Calculated properties

* α-gallium(III) nitride, zinc–fluorine defect pair (ZnGa–FN), energetically preferred configuration in each charge state: r2SCAN (remark: one charge would lose its carrier to a band; not checked against measurements) transition level above valence band (+1/-1) 2.55 eV, pressure coefficient of the transition level's height above the valence band (+1/-1) -1 meV/GPa, pressure coefficient of the transition level's depth below the conduction band (+1/-1) 36 meV/GPa
* diamond(100)-(2×1):H, one H per dimer carbon atom, etch step (*C)2(*CH)CH + HCl(g) → (*C)2CHCl + *CH2 (HCl breaking the C-C dimer bond), periodic slab with a lateral area of 1.01 nm²: HSE06-D3(BJ)//r2SCAN+rVV10 with a ωB97M-V cluster correction (remark: not checked against measurements) adsorption energy before reaction (negative if bound) -0.16 eV, reaction energy (from the separated reactants to the product) 1.48 eV
* AlSb [F-43m], in shear on (111) along [11-2], other stresses relaxed: RPBE true shear stress (at 21% shear strain) 3.45 GPa, true shear stress (at 24.5% shear strain) 3.69 GPa, true shear stress (at 28% shear strain) 3.78 GPa, true shear stress (at 31.5% shear strain) 3.80 GPa, true shear stress (at 35% shear strain) 3.72 GPa, true shear stress (at 38.5% shear strain) 3.61 GPa
* amorphous InGaZnO4 with a surface OH density of 6.9 nm⁻², band of the Ga-F stretch of F bonded to Ga and W (mixed with the W-O stretch of OH bonded to Ga and W; one mode per cell) at the reacting site before the step O-WF5* + H2O → O-WF4(OH)* + HF (earlier: WF6 binds at O-H and loses F as HF), lateral cell size 1.2 nm²: rev-vdW-DF2 (remark: not checked against measurements; one small patch, and a learned potential made the glass) infrared intensity (per cell, field normal to the surface) 6.9 km/mol
* alpha-aluminum oxide, copper–calcium defect pair (Cu_i–Ca_Al), energetically preferred configuration in each charge state: HSE06 (remark: the supercell may bias an open shell's anisotropy; not checked against measurements) slope of the formation energy with tensile biaxial strain in the (001) plane (charge +1, Fermi level at the valence band top) -415 meV/%, slope of the formation energy with tensile strain under uniaxial stress along [100] (charge +1, Fermi level at the valence band top, minimum over orientations) -153 meV/%, slope of the formation energy with tensile strain under uniaxial stress along [100] (charge +1, Fermi level at the valence band top, maximum over orientations) -133 meV/%
* bare monoclinic HfO2(-111), band of the skeletal bend at N bonded to two C and Hf (mixed with the Hf-N stretch of N bonded to two C and Hf; rock of CH3 bonded to N; the higher in wavenumber of 2 such; one mode per cell) at the reacting site after the step SiMe2(NMe2)2 → SiMe2(NMe2)* + NMe2*, 1.3 nm² cell: rev-vdW-DF2 (remark: such values missed their lab check in r2SCAN+rVV10; the product may have lower forms) harmonic wavenumber 519 cm-1
* CdTe (F-43m) with As on 6.25% of the Te sites (9.0×10²⁰ cm⁻³), periodic array of neutral dopants, at the undoped r2SCAN+rVV10 lattice, no spin-orbit coupling: TASK on r2SCAN geometries (remark: the same calculation in HSE06 missed its lab check) theoretical change in the band gap (undoped host with as many holes in jellium) 0.033 eV, rise of the absorption edge (undoped host with as many holes in jellium) 0.393 eV, optical effective mass (undoped host with as many holes in jellium) 0.646 m_e, unscreened plasma energy (undoped host with as many holes in jellium) 1.39 eV
* a parallel bilayer of GaSe-type AlTe sliding from AbbA BccB to AbbA CaaC stacking, sites lettered from the bottom, anions in capitals: r2SCAN+rVV10 (remark: not checked against measurements) 2D elastic constant C11 of one layer 66.3 N/m, 2D elastic constant C12 of one layer 15.8 N/m
* (-111)-oriented monoclinic ZrO2 after surface hydroxylation (4.5 × 10¹⁴ OH/cm² in bridging sites), C atom (bonded to 3 H and C) of intact adsorbed Si(nPr)(OMe)3, θ = 0.75 nm⁻²: r2SCAN ΔSCF on r2SCAN+rVV10 geometries (remark: its lab check passed, but had no case like this; a bond of the surface opens) core-level C 1s binding energy (from the vacuum level of the adsorbate-free surface, calibrated to one measured line) 290.31 eV
* alpha-quartz silicon dioxide, lithium–germanium defect pair (Li_i–Ge_Si), charge 0, spin 1/2, about C1 symmetry, nucleus: O with 1 Si at 1.61 Å, 1 Li at 1.87 Å and 1 Ge at 1.88 Å, 1.88 Å from the atom with the most spin: r2SCAN on HSE06 geometries (remark: this charge is never the stable one) quadrupole coupling eQVzz/h of ¹⁷O -5.49 MHz, net spin on the atom (in its Voronoi cell) 0.011 electrons
* β-gallium(III) oxide, magnesium–fluorine defect pair (MgGa–FO), charge +1, spin 1/2, on the O site with 3 Ga at a mean 1.91 Å and the Ga site with 6 O at a mean 2.00 Å, about C1 symmetry, nucleus: F with 1 Ga at 1.90 Å and 1 Mg at 2.11 Å, part of the defect, 3.1 Å from the atom with the most spin: r2SCAN on HSE06 geometries net spin on the atom (in its Voronoi cell) -0.001 electrons
* rutile SnO2 [P42/mnm], In on Sn's site next to In on Sn's site, charge +1, spin 3/2, about C1 symmetry, nucleus: In with 6 O at 2.07 to 2.30 Å, part of the defect, 2.29 Å from the atom with the most spin: HSE06 (remark: a lower, rearranged state exists; a state with opposed spins is lower; the ground state is unsure; the isotropic part lacks core polarization) principal ¹¹⁵In hyperfine value (smallest in size) -32.9 MHz, principal ¹¹⁵In hyperfine value (middle in size) -33.1 MHz, principal ¹¹⁵In hyperfine value (largest in size) -35.2 MHz
* aluminum (Al) [Fm-3m, cubic], random substitution of aluminum by niobium, concentration of 12.0 per 100 host sites: LDA on PBEsol geometries density of states at the Fermi level 0.46 states/(eV atom)
* diamond cubic Si [Fd-3m], B on Si's site next to Pt on Si's site, net spin 1 μB at charge 0 and 0 μB at charge -1: r2SCAN (remark: such values missed their lab check) emission width at 0 K (electron capture at charge 0) 0.10 eV, emission width at 0 K (hole capture at charge -1) 0.09 eV
* BN [F-43m], vacancy of B, net spin 1 μB at charge -2 and 0 μB at charge -3: DD-r2SCAN (remark: such barriers missed their lab check, and real ones can be far lower) classical capture barrier from the configuration-coordinate curves (electron capture at charge -2) 1.56 eV, Marcus capture barrier (electron capture at charge -2) 1.85 eV
* [Fe(C6H5O2)(H2O)4]⁺ dissolved in water, octahedral, quintet, ligand bound by 1 phenolic O and 1 phenolic OH, protonated at coordinated phenolic O; ligand, in any protonation state: catecholate: B3LYP-D4/C-PCM with no outer waters bond length from Fe to the ligand's phenolic O 1.978 Å, bond length from Fe to the ligand's phenolic OH 2.289 Å, shortest bond length from Fe to water 2.154 Å, longest bond length from Fe to water 2.202 Å
* amorphous In-Ga oxide (In:Ga = 1:1), O atom (bonded to 1 In and 2 Ga at 1.84 to 2.18 Å), defect-free, quenched sample 6: r2SCAN with semicore states (remark: such values missed their lab check; a learned potential made the glass) quadrupole coupling C_Q of ¹⁷O 4.04 MHz
* reaction ZrBr4* + Al* → ZrBr3* + AlBr* on Al-terminated D023-ZrAl3(110): r2SCAN+rVV10//rev-vdW-DF2 (remark: this method puts whole depositions too far uphill) reaction energy (each species adsorbed separately) 0.74 eV
* MgZn7Se8 [F-43m, cubic], boron interstitial (B_i), ordered alloy: r2SCAN with HSE06 band edges (remark: a lower state may be missing; the host's gap may be too narrow) transition level above valence band (+1/0) 1.65 eV, transition level below conduction band (+1/0) 0.85 eV, transition level above valence band (0/-1) 2.27 eV, transition level below conduction band (0/-1) 0.22 eV
* a regular Si-O bond near the interface of SiO2 on Si0.5Ge0.5(001) strained to Si, 0.8 Å into the amorphous SiO2 from interface 1, total charge 0, reaction: Si-O + HF → Si-F + H-O: r2SCAN + harmonic transition-state theory (remark: one path at one site in one model; an end point may not be fully relaxed; only H's modes are counted, with one too many at the saddle; no tunnelling; not checked against measurements) kinetic isotope effect on the forward rate, hydrogen over deuterium (at 125 °C) 1.8, kinetic isotope effect on the forward rate, hydrogen over deuterium (at 400 °C) 1.4, kinetic isotope effect on the reverse rate, hydrogen over deuterium (at 125 °C) 2.1, kinetic isotope effect on the reverse rate, hydrogen over deuterium (at 400 °C) 1.5
* O-elimination step cyclo[C(CH3)CH(O)CHCHCH]* → (MeCp)* + O* on an Ir(100) slab: rev-vdW-DF2 (remark: this method missed its lab check) activation barrier from the adsorbed reactant 0.62 eV
* the reaction Ti(CH3)2* → Ti(CH3)* + CH3* on Si-terminated C49-TiSi2(021) (axes a < c < b): harmonic transition-state theory on rev-vdW-DF2 (remark: this method missed its lab check on barriers) log10 of the backward rate constant in s⁻¹ (300 °C, per site at unit coverages) 7.1
* amorphous 1:2:1 indium-gallium-zinc oxide, Ga atom (bonded to 5 O at 1.83 to 2.04 Å), defect-free quenched configuration #5: LAK on r2SCAN geometries (remark: such values missed their lab check; a learned potential made the glass; the sign means little, as η is near 1) quadrupole coupling C_Q of ⁷¹Ga -9.7 MHz
* α-germanium, substitutional iron (FeGe), at the measured lattice, charge -2, spin 2, about D2d symmetry, nucleus: Ge with 4 Ge at 2.43 to 2.46 Å, 4.01 Å from the atom with the most spin, mean of 4 alike: HSE06 (remark: the isotropic part lacks core polarization) principal ⁷³Ge hyperfine value (smallest in size) -1.64 MHz, principal ⁷³Ge hyperfine value (middle in size) -1.65 MHz, principal ⁷³Ge hyperfine value (largest in size) -1.86 MHz